{"compound": "wurtzite AlN", "system": "S_{N}-S_{N}, charge -1, spin 1/2, about Cs symmetry, nucleus: Al with 4 N at 1.89 to 1.91 Å, 2.64 Å from the atom with the most spin, mean of 2 alike", "method": "PBEsol on HSE06 geometries", "²⁷Al quadrupolar coupling constant [MHz]": 1.27, "∫(ρ↑ − ρ↓) dV over the atom's Voronoi cell [electrons]": 0.097}
{"compound": "alpha-Al2O3", "system": "Ag_{Al} center, charge 0, spin 1, about C3 symmetry, nucleus: Al with 6 O at 1.85 to 1.97 Å, 2.84 Å from the atom with the most spin, mean of 3 alike", "method": "HSE06", "²⁷Al quadrupolar coupling constant [MHz]": -1.91, "asymmetry parameter η": 0.41, "∫(ρ↑ − ρ↓) dV over the atom's Voronoi cell [electrons]": -0.004, "s-projected spin magnetization within the atom's PAW sphere [electrons]": -0.001, "local p-channel spin population (PAW-sphere projection) [electrons]": -0.002, "atomic d spin population ρ_d (PAW sphere) [electrons]": -0.001}